Simulation summary

| crystal | symmetry | functional | mean distance from Pt to its 6 nearest neighbours [Å] |
|---|---|---|---|
| orthorhombic LaCuPt₄ | Cmmm | r²SCAN | 2.682 |